First-principles data

Calculations on a surface Ga atom (bonded to H and 3 O; 1.9 Å below the adsorbate-free surface's top heavy atom) beside reacted SiH(NMe2)3 (split into C6H18N3Si (on O and Zn) and H (on Ga)) on bare a-InGaZnO₄ surface (surface concentration Γ = 0.86 nm⁻²) with PBEsol ΔSCF on r2SCAN+rVV10 geometries (remark: its lab check passed, but had no case like this; one small patch, and a learned potential made the glass; other products may be lower) yield a binding energy offset of the gallium 2p3/2 photoemission peak from the substrate's own peak of -0.12 eV.